Q: What does rev-vdW-DF2 give for the reaction cyclo[C(CH2CH3)CH2CH2CH2CH2CH]* → cyclo[C(CH2CH3)CH2CH2CH2CHCH]* + H* on Mo(111) (remark: not checked against measurements)?
A: The reaction energy (each species adsorbed separately) is -0.45 eV.

Task: estimate the rev-vdW-DF2 result for the reaction Ru(cymene)* → Ru(cyclo[C(C(CH3)2)CHCHC(CH3)CHCH])* + H* on Ru(0001) (cymene: p-cymene) (remark: this method puts whole depositions too far uphill).
Answer: reaction energy (each species adsorbed separately) -0.47 eV

Q: What does rev-vdW-DF2 give for the surface reaction H2O_ads + Cl_ads → HCl_ads + OH_ads on Si-terminated NbSi2(10-12) (remark: not checked against measurements)?
A: The reaction energy (each species adsorbed separately) is 0.43 eV.

Task: estimate the r2SCAN+rVV10//rev-vdW-DF2 result for the reaction Al(Me-amd)* → Al* + Me-amd* on Ni(111) (Me-amd: N,N'-dimethylacetamidinate) (remark: this method puts whole depositions too far uphill).
Answer: reaction energy (each species adsorbed separately) 0.67 eV

Q: What does r2SCAN+rVV10//rev-vdW-DF2 give for CCO* → C2* + O* on Rh(111) (remark: not checked against measurements; the slab's lower magnetic state isn't used)?
A: The reaction energy (each species adsorbed separately) is 0.73 eV.

Task: estimate the RPBE//rev-vdW-DF2 result for the reaction AlH2(iPr-amd)* → AlH(iPr-amd)* + H* on Al-terminated θ-CuAl2(001) (iPr-amd: N,N'-diisopropylacetamidinate) (remark: this method puts whole depositions too far uphill).
Answer: reaction energy (each species adsorbed separately) 0.12 eV

Task: estimate the rev-vdW-DF2 on r2SCAN+rVV10 geometries result for the reaction Si-CH3 + NH3 → Si-NH2 + CH4 of one molecule with one Si-CH3 bond in porous organosilicate glass (SiCOH) with two methyl groups to three Si (modelled as Si27C18O45H54) (mean over 3 typical bonds) (remark: the same calculation in r2SCAN+rVV10 missed its lab check on reaction energies; the glass is a bond-switching model).
Answer: reaction energy (from the free gas and the empty glass, with the by-product removed to the gas, negative if favourable) -0.61 eV

Q: What does RPBE//rev-vdW-DF2 give for loss of one H atom from adsorbed SiH2Br2 to the surface, forming SiHBr2* and H*, on Si-terminated MoSi2(112) in the tetragonal phase (remark: not checked against measurements)?
A: The reaction energy (each species adsorbed separately) is -1.17 eV.

Q: What does rev-vdW-DF2//r2SCAN+rVV10 give for the reaction O-H* + Ru(cymene)(chd) → O-Ru(chd)(cymene·H)* (Ru(cymene)(chd) = (1,3-cyclohexadiene)(p-cymene)ruthenium) on β-Si3N4(0001) with 6.0 OH/nm² and 6.0 NH/nm² (1.50 nm² surface unit cell) (remark: not checked against measurements; the slab has a lower form)?
A: The reaction energy (from the separated reactants to the adsorbed products, with the surface annealed) is 0.04 eV.

Q: What does RPBE//r2SCAN+rVV10 give for the reaction NH2* + H* → NH3(g) (recombinative desorption) at two neighbouring top atoms (Ga-NH2 and Ga-H) on otherwise H-terminated GaN(0001) under +3.0% in-plane strain (H adatoms at 0.75 per surface atom, 1.11 nm² cell) (remark: not checked against measurements)?
A: The reaction energy (to the separated products) is 1.70 eV, the reaction energy (to the adsorbed products, before desorption) is 0.57 eV and the desorption energy of the gaseous product is 1.13 eV.

Q: What does HSE06-D3(BJ)//r2SCAN+rVV10 give for the reaction C4H10O3P* + H* → C4H10 + HO3P* at a full inhibitor layer of butylphosphonic acid (bound by BuPO3H2 + OH* → PC4H10O3* + H2O; 3.4 per nm²) on amorphous SiO2 with 4.1 OH per nm² (1.45 nm² cell) (remark: r2SCAN+rVV10 missed its lab check on layers' densities and losses; one patch of a glass that a learned potential made; other bonds change too; the slab has a lower form)?
A: The reaction energy (to the adsorbed products) is 2.71 eV, the reaction energy (to the separated products) is 3.21 eV and the desorption energy of the gaseous product is 0.50 eV.

Q: What does r2SCAN+rVV10//rev-vdW-DF2 give for the reaction AlH(iPr-amd)* → Al(iPr-amd)* + H* on Al/Co-terminated CoAl(110) (iPr-amd: N,N'-diisopropylacetamidinate) (remark: this method puts whole depositions too far uphill; the slab's lower magnetic state isn't used)?
A: The reaction energy (each species adsorbed separately) is -0.01 eV.

Task: estimate the r2SCAN+rVV10 result for the reaction MoCl4* → MoCl3* + Cl* (further dissociation; following MoCl5 → MoCl4* + Cl*; the grafted Mo is bonded to four W of the surface) on bare W(110) (1.13 nm² cell) (remark: not checked against measurements).
Answer: reaction energy (to the product, at the best site found) -0.15 eV

Task: estimate the rev-vdW-DF2 result for the elementary step SiFN(CH3)2* + * → SiN(CH3)2* + F* on C54-TiSi2(111) with Si termination (remark: not checked against measurements).
Answer: reaction energy (each species adsorbed separately) 0.42 eV

Task: estimate the RPBE//rev-vdW-DF2 result for the reaction MoO2(NH3)Br2* → MoO2(NH3)Br* + Br* on Mo/N-terminated β-Mo2N(001) (remark: this method puts whole depositions too far uphill).
Answer: reaction energy (each species adsorbed separately) 0.12 eV

Q: What does rev-vdW-DF2//r2SCAN+rVV10 give for the reaction O-H* + Zr(NMe2)4 → O-Zr(NMe2)3* + HNMe2 (Zr(NMe2)4 = tetrakis(dimethylamido)zirconium) on amorphous HfO2 surface with an OH density of 6.7 nm⁻² (1.19 nm² surface unit cell) (remark: not checked against measurements; one patch of a glass that a learned potential made)?
A: The reaction energy (from the separated reactants to the adsorbed products) is -1.87 eV, the reaction energy (from the separated reactants to the separated products) is -0.85 eV, the reaction energy (from the separated reactants to the separated products, with the surface annealed) is -1.81 eV and the desorption energy of the gaseous product is 1.01 eV.